First-principles data

Calculations on NbOI₂-structured monolayer NbOBr₂ (at +4% strain along the halogen-bridged axis with the other axis held, relaxed from a polar start) with LDA (remark: not checked against measurements; it has no polar well) yield a lattice constant along the metal-oxygen chain axis of 3.814 Å, a lattice constant along the halogen-bridged axis of 7.179 Å, a thickness between the outermost atomic planes of 4.09 Å, a metal dimerization (long minus short metal-metal distance across the halogen bridges) of 1.045 Å, a 2D stress along the metal-oxygen chain axis (positive if tensile) of 0.04 N/m and a 2D stress along the halogen-bridged axis (positive if tensile) of 2.51 N/m.